compound	system	theory	remark	result
SiO₂ on pseudomorphic Si₀.₇₅Ge₀.₂₅(001) with the in-plane lattice constant of Si	Si dangling bond (backed by two Si and one Ge, a centre of the Pb family) with added O near the interface, 0.9 Å into the Si0.75Ge0.25 from interface 1	TASK	one site in one model; a lower structure may be missing; the passivant also bonds to other atoms; includes a wider rearrangement of the stack; its rebonding leaves an atom further out short of a bond; the same calculation in HSE06 missed its lab check	transition level above valence band of Si0.75Ge0.25 (0/-1) 0.75 eV
Pt on Si's site near the interface of pseudomorphic Si0.75Ge0.25 on Si(001)	1.9 Å into the Si from interface 1, at a site bonded to 4 Si	HISS	one site in one model; one charge is only metastable	transition level above valence band of Si0.75Ge0.25 (+2/+1) -0.19 eV; transition level above valence band of Si0.75Ge0.25 (-1/-2) 1.20 eV